## Si₉P₄S₁₂ in I4̄3m
r²SCAN results
computed least direct gap: 3.14 eV

## Mg₂ZnP₂ (111) in I4̄2d
r²SCAN results
surface energy: 0.74 J/m2

## Mn₄Rh₃Te₄ in Pmm2
r²SCAN results
remark: the magnetic order is undecided
largest atomic moment: 4.20 μB
magnetisation: 0.45 T
size of the spin polarisation at Fermi level: 4 %
lead of parallel spins over the best other order: -106 meV per magnetic atom

## Gd2IrO6 in P2/c
HSE06 results
computed least direct gap: 1.97 eV